DFT results

r²SCAN gives Hf2CuH2 (I4/mmm) a volume per atom of 11.9 A^3/atom. r²SCAN gives Ti3Ni3In2Ga (Amm2) a formation enthalpy of -0.40 eV per atom.